With HSE06, on the structure from r2SCAN+U, of the electrons alone, at long wavelengths, we obtain for beta-VTeO4 (P21/c) a birefringence magnitude of 0.135 and a refraction index of 2.058.

With HSE06, on the structure from r2SCAN, of the electrons alone, at long wavelengths, we obtain for CaO4Y (Cm, monoclinic) a birefringence magnitude of 0.179 and a refraction index of 1.790.

With HSE06, of the electrons alone, at long wavelengths, we obtain for AuO6Sm3 (P-1, triclinic) a birefringence magnitude of 0.263 and a refraction index of 2.091.

Calculations on HgZn3S4 (Pmn21) with r2SCANh, of the electrons alone, at long wavelengths yield a birefringence magnitude of 0.036 and a refraction index of 2.384.